DFT results

* Zr2GeSiO8 in Cmm2, #35, neutral O vacancy (V(O)) (site 4 of 4), vs. pure elements, 24 atoms/cell: DFT-LDA (remark: doubtful: it includes the strain energy of another functional's geometry) formation energy E_f 4.98 eV
* AlBN2 in R3m, Si substituting for N (site 4 of 4), 1 in 16: DFT (PBE) unit cell dimension a 2.908 Å, lattice parameter c 28.77 Å, average distance from the dopant site to its 4 nearest neighbors 2.044 Å, change in average atomic volume 5.813 %